Ga2AsSb (space group Cm); HSE06 hybrid DFT; computed minimum direct energy gap 0.711 eV; vs lab value: GaAs0.5Sb0.5 (alloy, F-43m): band gap = 0.81 eV
monoclinic Na$_{3}$Ag$_{2}$AuCl$_{6}$ (space group C2/m, monoclinic); RS-DDH; computed minimum direct energy gap 6.240 eV